DFT results

We ran LDA on r²SCAN+rVV10 geometries on a short-circuited capacitor of tetragonal P4mm PbTiO₃(001) with VN(001) electrodes (17 cation planes thick, ending in PbO, rock-salt VN strained to fit the film, abrupt single-domain model) (remark: not checked against measurements; the electrode is strained by up to 5.3%; carriers spilled into the film in r2SCAN+rVV10, so barriers and fields reflect a pinned band edge, not the interface) and found that its out-of-plane E-field in the film (negative if depolarizing) is 0.2 MV/cm. We ran r²SCAN+rVV10 on a (001)-oriented ferroelectric KNbO₃ film (P4mm) sandwiched between short-circuited iridium-terminated IrAl(001) electrodes (tFE = 17 cation layers, KO-terminated, IrAl (CsCl type) strained to the FE lattice, sharp interfaces, single domain) (remark: not checked against measurements; the electrode is strained by up to 6.1%; sensitive to the k-mesh; carriers spilled into the film in r2SCAN+rVV10, so barriers and fields reflect a pinned band edge, not the interface) and found that its out-of-plane E-field in the film (negative if depolarizing) is -2.5 MV/cm. We ran r²SCAN+rVV10 on a parallel-plate capacitor of wurtzite-type Al₀.₆₇Sc₀.₃₃N(0001) with both Pt(111) plates grounded (single-domain ordered-alloy slab with 10 cation planes, minority cations forming zigzag chains, fcc platinum strained to fit the slab, atomically abrupt interfaces) (remark: not checked against measurements) and found that its out-of-plane E-field in the film (negative if depolarizing) is 1.4 MV/cm. We ran PBEsol on r²SCAN+rVV10 geometries on an orthorhombic (Pca2_1) Hf₀.₅Zr₀.₅O₂(001) ferroelectric capacitor with Ti-terminated TiN(111) electrodes at zero bias (8 cation planes across the film, ordered alloy, misfit taken up by straining the rock-salt TiN, abrupt single-domain approximation, P measured from cubic fluorite, 1/6 O inserted per terminal cation at the top interface, downward polarization) (remark: not checked against measurements; the film became distorted at an interface) and found that its out-of-plane E-field in the film (negative if depolarizing) is -1.1 MV/cm.